Relaxed structures from a DFT study of an ordered monolayer of the phosphonic acid C11H23O3P (R-PO(OH)2 → RPO3H* + ½ H2, R = undec-10-enyl) on bare Ta(110)

They can include metastable forms, forms that only their symmetry keeps from distorting, and reference structures, such as a clean host or a free molecule. Many lattices were held, and may come from another functional. Learned potentials proposed many of the starting structures, and made any amorphous part.

A slab (22 C, 44 H, 6 O, 2 P and 28 Ta atoms), relaxed in rev-vdW-DF2 with the first 14 atoms held:
102
Lattice="8.5572 8.0679 0 -3.8032 2.6893 0 0 0 42" pbc="T T F"
Ta -1.902 1.345 1
Ta 0.951 1.345 1
Ta 0 4.034 1
Ta 2.852 4.034 1
Ta 1.902 6.723 1
Ta 4.754 6.723 1
Ta 3.803 9.412 1
Ta 0 0 3.329
Ta -0.951 2.689 3.329
Ta 1.902 2.689 3.329
Ta 0.951 5.379 3.329
Ta 3.803 5.379 3.329
Ta 2.852 8.068 3.329
Ta 5.705 8.068 3.329
Ta 0.931 1.328 5.638
Ta -0.008 4.027 5.588
Ta 3.824 9.45 5.622
Ta 2.863 4.041 5.665
Ta 1.909 6.712 5.697
Ta 4.767 6.73 5.694
Ta 6.639 9.42 5.656
Ta 1.935 2.611 7.819
Ta -0.969 2.717 7.832
Ta 2.912 8.167 7.814
Ta 0.915 5.256 7.901
Ta 3.79 5.352 8.005
Ta -0.008 0.056 8.138
Ta 5.645 8.18 8.118
O 5.389 5.26 9.644
O 2.255 5.479 9.709
O -0.235 0.273 10.285
O 5.76 8.014 10.292
P 2.025 6.765 10.547
H 4.154 7.383 10.812
H -2.523 2.412 11
P 7.002 8.51 11.072
H 3.633 3.691 11.17
O 3.337 7.139 11.352
O -1.793 1.95 11.515
C 0.76 6.439 11.769
H 1.163 4.311 11.881
H 3.827 9.304 12.281
H 4.475 4.638 12.419
C 0.953 5.147 12.574
C 7.228 7.59 12.602
H -1.143 4.656 12.692
H 5.112 7.157 12.798
H 1.83 5.244 13.242
H 8.03 8.097 13.169
C -0.299 4.816 13.391
C 5.97 7.377 13.452
H 0.161 2.72 13.652
H 2.669 8.008 13.866
H -0.573 5.687 14.018
H 5.716 8.304 13.999
H -2.218 3.023 14.324
C -0.136 3.583 14.278
H 4.023 5.694 14.406
C 6.125 6.206 14.428
H 0.695 3.751 14.993
C -1.409 3.239 15.051
C 4.823 5.868 15.155
H 3.116 9.118 15.167
H -0.904 1.166 15.432
H 1.451 6.458 15.468
H -1.743 4.125 15.626
H 4.489 6.742 15.745
C -1.256 2.05 16.001
H 5.21 9.574 15.993
H 2.839 4.101 16.074
C 1.132 7.335 16.065
H -0.459 2.268 16.74
C 6.009 9.766 16.738
C 3.64 4.318 16.808
H 1.941 7.504 16.803
H 6.522 7.69 17.081
H 0.313 4.933 17.223
H -2.89 2.571 17.327
H 3.304 5.21 17.371
H 4.075 7.952 17.5
C 6.135 8.552 17.657
H 1.701 2.527 17.82
C -0.023 5.832 17.775
C 4.802 8.161 18.311
H 6.891 8.753 18.441
C 2.491 2.829 18.534
H 0.781 6.059 18.504
H 5.393 6.075 18.759
H 4.39 9.013 18.88
H 2.126 3.75 19.027
H -0.782 3.485 19.121
C 4.91 6.958 19.2
C -1.136 4.42 19.593
H -2.475 2.048 20.16
H -0.334 4.745 20.287
C 1.419 1.465 20.38
C 4.479 6.895 20.463
C -2.932 2.952 20.574
H 0.94 2.346 20.828
H 4 7.753 20.945
H 4.591 5.989 21.062
H -0.036 0.133 21.168

A slab (22 C, 44 H, 6 O, 2 P and 28 Ta atoms), relaxed in rev-vdW-DF2 with the first 14 atoms held:
102
Lattice="8.5572 8.0679 0 -3.8032 2.6893 0 0 0 42" pbc="T T F"
Ta -1.902 1.345 1
Ta 0.951 1.345 1
Ta 0 4.034 1
Ta 2.852 4.034 1
Ta 1.902 6.723 1
Ta 4.754 6.723 1
Ta 3.803 9.412 1
Ta 0 0 3.329
Ta -0.951 2.689 3.329
Ta 1.902 2.689 3.329
Ta 0.951 5.379 3.329
Ta 3.803 5.379 3.329
Ta 2.852 8.068 3.329
Ta 5.705 8.068 3.329
Ta 0.932 1.328 5.634
Ta 0.004 4.041 5.626
Ta 1.9 6.712 5.645
Ta 2.866 4.047 5.653
Ta 4.756 6.723 5.67
Ta 3.816 9.432 5.663
Ta 6.642 9.408 5.66
Ta -0.97 2.698 7.798
Ta 1.887 2.688 7.778
Ta 2.888 8.051 7.75
Ta 0.951 5.34 8.092
Ta 3.82 5.382 8.1
Ta 5.686 8.098 8.13
Ta 0.02 0.051 8.152
O 0.835 5.446 10.156
O 5.829 7.952 10.21
O -0.163 0.15 10.309
O 4.029 5.281 10.264
H -2.492 2.291 11.037
P 0.783 6.726 10.999
P 7.042 8.396 11.046
H 2.949 6.46 11.053
O -1.719 1.839 11.499
O 2.258 7.004 11.543
H 2.501 3.691 11.941
H 3.572 9.091 12.217
H 0.147 4.272 12.348
C 3.512 3.706 12.394
H 4.96 7.176 12.633
C 7.108 7.42 12.551
H 3.538 4.559 13.093
C -0.013 5.063 13.102
H 7.942 7.797 13.171
C 5.788 7.384 13.335
H 1.721 1.842 13.369
H 0.917 5.14 13.695
H 5.586 8.375 13.781
H 2.253 8.028 13.943
C -1.181 4.661 14.001
H -0.684 2.559 14.096
C 5.806 6.304 14.419
H 3.648 6.088 14.459
H 2.388 2.796 14.702
C -0.935 3.38 14.794
H -3.007 2.807 14.966
H 6.623 6.511 15.138
C 4.486 6.159 15.181
H -0.051 3.513 15.45
H 0.932 6.724 15.497
C -2.144 2.986 15.639
H 4.286 7.071 15.773
H 6.967 8.972 15.892
H 2.343 4.563 16.09
C 4.479 4.932 16.095
H -2.44 3.84 16.28
C -1.929 1.755 16.516
H 4.56 9.206 16.548
C 3.161 4.686 16.828
H 5.295 5.032 16.839
H -0.338 5.253 17.146
H -1.108 1.949 17.235
C 5.364 9.429 17.278
H 2.893 5.576 17.427
H 5.946 7.372 17.624
C 3.221 3.463 17.744
H 1.102 2.999 17.848
H 5.004 10.295 17.864
H 3.49 7.615 18.097
C 5.549 8.228 18.203
C 1.939 3.219 18.539
H 0.259 6.279 18.454
C 4.241 7.81 18.891
H -1.417 3.832 19.042
H 6.315 8.457 18.968
H 1.66 4.146 19.076
H 4.848 5.715 19.261
H 3.841 8.645 19.494
C 2.086 2.076 19.553
C 4.388 6.588 19.746
H -3.064 2.414 20.189
H -0.882 5.029 20.235
C 0.851 1.836 20.37
C 0.301 0.64 20.599
H 0.389 2.728 20.814
C 4.02 6.495 21.027
H -0.591 0.528 21.219
H 4.161 5.575 21.599
H 3.565 7.342 21.55

A slab (22 C, 44 H, 6 O, 2 P and 28 Ta atoms), relaxed in rev-vdW-DF2 with the first 14 atoms held:
102
Lattice="8.5572 8.0679 0 -3.8032 2.6893 0 0 0 42" pbc="T T F"
Ta -1.902 1.345 1
Ta 0.951 1.345 1
Ta 0 4.034 1
Ta 2.852 4.034 1
Ta 1.902 6.723 1
Ta 4.754 6.723 1
Ta 3.803 9.412 1
Ta 0 0 3.329
Ta -0.951 2.689 3.329
Ta 1.902 2.689 3.329
Ta 0.951 5.379 3.329
Ta 3.803 5.379 3.329
Ta 2.852 8.068 3.329
Ta 5.705 8.068 3.329
Ta 0.938 1.337 5.625
Ta -0.006 4.026 5.603
Ta 3.818 9.448 5.592
Ta -1.909 1.37 5.671
Ta 2.863 4.046 5.658
Ta 1.899 6.705 5.696
Ta 4.746 6.715 5.683
Ta 1.929 2.631 7.803
Ta 2.909 8.173 7.801
Ta 0.919 5.262 7.939
Ta -0.927 2.748 8.003
Ta 3.782 5.361 8.021
Ta 8.526 8.079 7.983
Ta 5.64 8.16 8.083
O 5.397 5.346 9.658
O 2.266 5.563 9.754
O -0.104 0.21 10.213
O 5.866 8.212 10.297
O -1.377 2.382 10.416
H -2.323 2.761 10.454
P 2.048 6.863 10.568
H 4.151 7.513 10.831
P 7.162 8.868 10.79
H 3.665 3.756 11.202
O 3.355 7.258 11.383
C 0.786 6.556 11.804
H 1.259 4.452 12.017
H 4.474 4.782 12.411
C 7.306 8.877 12.582
H 3.901 9.412 12.584
C 1.01 5.31 12.669
H -0.317 1.373 12.755
H -1.059 4.72 12.782
H 6.489 9.502 12.984
H 5.253 6.958 13.067
H 1.874 5.467 13.342
C 7.346 7.505 13.277
C -0.24 4.973 13.486
H 0.371 2.943 13.922
C 5.999 7.094 13.872
H 3.226 3.18 14.042
H 2.599 7.665 14.096
H 4.283 10.243 14.097
H -2.107 3.201 14.447
C -0.036 3.818 14.465
H 5.621 7.924 14.502
H 3.988 5.322 14.743
C 6.096 5.832 14.727
C -1.319 3.42 15.196
H 0.739 4.092 15.207
H -0.793 1.348 15.541
C 4.803 5.507 15.472
H 3.107 8.654 15.468
H -1.694 4.286 15.775
H 1.453 6.111 15.837
C -1.159 2.216 16.124
H 4.485 6.394 16.053
H 5.308 9.73 16.096
H 2.84 3.765 16.434
C 1.128 6.999 16.412
C -2.451 1.833 16.846
H -0.369 2.428 16.87
H 1.941 7.193 17.141
H 6.585 7.805 17.104
C 3.642 3.989 17.166
H -2.798 2.682 17.465
H 0.378 4.626 17.595
H 4.144 8.161 17.613
H 3.306 4.887 17.72
C 6.235 8.655 17.722
H 1.714 2.24 18.001
C -0.021 5.506 18.136
C 4.913 8.277 18.405
H 7.013 8.815 18.493
H 5.422 6.141 18.674
C 2.454 2.433 18.805
H 0.727 5.752 18.914
H 4.569 9.104 19.052
H -0.787 3.022 19.22
C 4.994 7.007 19.198
H 2.061 3.284 19.39
C -1.246 3.909 19.679
C 4.596 6.863 20.465
C -1.659 3.837 20.947
H 4.683 5.908 20.986
H 4.17 7.7 21.026
H 1.687 2.008 21.447
H -1.556 2.921 21.532
